Computed values

Task: estimate the DFT (PBEsol) result for GaZnZrCa (F-43m).
Answer: elastic modulus C44 58.09 GPa, polarization-averaged intraband plasma energy 3.857 eV, ρ0λ averaged over transport directions 12.97 10⁻¹⁶ Ω m², VRH Poisson's ratio 0.274, vL (polycrystal) 4.777 km s⁻¹ and S-wave velocity of the polycrystalline material 2.663 km s⁻¹

Task: estimate the MACE-MPA-0 (machine-learned potential) result for Al2RhFe (P4/mmm).
Answer: elastic modulus C44 131.3 GPa, VRH Poisson's ratio 0.248, vL (polycrystal) 7.076 km s⁻¹, S-wave velocity of the polycrystalline material 4.096 km s⁻¹ and θD from the mean sound velocity 582.2 K

Q: What does DFT (PBEsol) give for CdCsAs (P4/nmm)?
A: The elastic modulus C44 is 9.77 GPa, the VRH Poisson's ratio is 0.226, the vL (polycrystal) is 2.613 km s⁻¹, the S-wave velocity of the polycrystalline material is 1.554 km s⁻¹ and the θD from the mean sound velocity is 163.8 K.

Task: estimate the r2SCAN meta-GGA result for HgAg2SiTe4 (I-42m).
Answer: elastic modulus C44 20.16 GPa, frequency of the highest optical mode at Γ in the computed cell 343.6 1/cm, VRH Poisson's ratio 0.353, vL (polycrystal) 3.188 km s⁻¹, S-wave velocity of the polycrystalline material 1.518 km s⁻¹ and θD from the mean sound velocity 160.9 K

Q: What does SevenNet-l3i5 (machine-learned potential) give for Nb2SiSb3 (P-4m2)?
A: The elastic modulus C44 is 47.02 GPa and the VRH Poisson's ratio is 0.388.

Q: What does PET-OMAD-S (machine-learned potential) give for Ag2In2AuSb (R-3m)?
A: The elastic modulus C44 is 10.03 GPa, the VRH Poisson's ratio is 0.441, the vL (polycrystal) is 2.921 km s⁻¹, the S-wave velocity of the polycrystalline material is 0.947 km s⁻¹ and the θD from the mean sound velocity is 112.8 K.

Q: What does PET-OMAD-S (machine-learned potential) give for Ag2IrY3 (P-3m1)?
A: The elastic modulus C44 is 34.09 GPa, the VRH Poisson's ratio is 0.331, the vL (polycrystal) is 3.978 km s⁻¹, the S-wave velocity of the polycrystalline material is 2.000 km s⁻¹ and the θD from the mean sound velocity is 240.4 K.

Task: estimate the SevenNet-0 (machine-learned potential) result for Bi2MgO6 (P-31m).
Answer: elastic modulus C44 39.18 GPa, VRH Poisson's ratio 0.299, vL (polycrystal) 4.380 km s⁻¹, S-wave velocity of the polycrystalline material 2.345 km s⁻¹ and θD from the mean sound velocity 327.6 K